First-principles data

Al₄PN₂Sb [No. 115] / HSE06 hybrid DFT (remark: without LO-TO splitting) / highest-frequency Γ mode without LO–TO splitting: 646 cm-1
Mg₃Ir₂PdIn₃ [No. 189] / r²SCAN+SOC / ΔHf: -0.3 eV per atom